{"compound": "three-step thermal Rh ALD on Rh(111) with (ethylcyclopentadienyl)(1,5-cyclooctadiene)rhodium(I) first, O₂ second and H₂ last", "system": "doses: 10 Pa for 2 s then 100 Pa for 10 s then 100 Pa for 10 s, with 5 s purges, cod: 1,5-cyclooctadiene", "method": "a mean-field microkinetic model on optB88-vdW//rev-vdW-DF2 (worse than guessing on published processes)", "remark": "this model missed its lab check; the model has no sink for the precursor's carbon, so any that stays limits growth; self-limited growth", "net areal density of Rh atoms added per cycle at 200 °C [atoms/nm²]": 1.4, "net areal density of Rh atoms added per cycle at 300 °C [atoms/nm²]": 1.3, "net areal density of Rh atoms added per cycle at 400 °C [atoms/nm²]": 1.3}